Computed values

r2SCAN+rVV10 predicts that C18H18Eu2N2O22 in P-1 has a bulk modulus of 26 GPa.